Simulation summary

DFT (PBEsol) run on monoclinic Na3Li2SbO5 [#8] (remark: doubtful) finished: hole mass (harmonic mean over directions) = 3.929 m_e
DFT-LDA run on trigonal SrH2S2 [#164], atomically thin sheet, 4-layer-thick film finished: hole mass (harmonic mean over directions) = 0.763 m_e